Calculated properties

Formula	Case	Functional	Remark	min. Pt-Pt bond distance [Å]	Longest Pt–Pt bond length [Å]	Bond length between surface Pt and adsorbate Ru [Å]
clean Pt(111)	surface Pt atom (bonded to 9 Pt, and to Ru of the adsorbate; level with the adsorbate-free surface's top heavy atom) beside the adsorbed product of the step Ru(dmbd)(CO)3 → C9H9O3Ru* + H* (Ru(dmbd)(CO)3 dissociates at a C-H bond of one of the diene's methyls; dmbd = 2,3-dimethylbutadiene), at a coverage of 0.94/nm²	r²SCAN+rVV10	the program warned about the relaxation's electronic state; the product may have lower forms	2.69	2.88	2.84